DFT results

vdW-DF-cx predicts that Tl2Sn2Te3 in R-3m has an E_form of -0.25 eV atom⁻¹.
r2SCAN gives the niobium gold carbide Nb2AuC in P6_3/mmc an E_form of -0.47 eV atom⁻¹.
r2SCAN predicts that the thallium bismuth fluoride TlBiF4 in R-3m has an E_form of -2.35 eV atom⁻¹.
r2SCAN predicts that Ca2RhH6 in P-3m1 has an E_form of -0.56 eV atom⁻¹.
r²SCAN+rVV10 predicts that the sodium thallium aluminum telluride NaTlAl2Te4 in I422 has an E_form of -0.68 eV atom⁻¹.
r2SCAN predicts that the Ti-Ta-Re compound Ti2TaRe in Fm-3m has an E_form of -0.10 eV atom⁻¹.
r2SCAN predicts that UBa2O2F6 in P-1 has an E_form of -3.86 eV atom⁻¹.
r²SCAN+rVV10 gives BaMg2Bi2 in P-3m1 an E_form of -0.79 eV atom⁻¹.
r²SCAN+rVV10 gives cubic cesium triiodogermanate an E_form of -0.92 eV atom⁻¹.
r2SCAN predicts that PuNi3-type Fe3Th in R-3m has an E_form of 0.05 eV atom⁻¹.
r²SCAN+D4 gives RhHg3Se2F5 in C2/m an E_form of -1.25 eV atom⁻¹.
r2SCAN predicts that the magnesium zinc molybdenum nitride Mg2Zn2Mo5N9 in P-6m2 has an E_form of -0.70 eV atom⁻¹.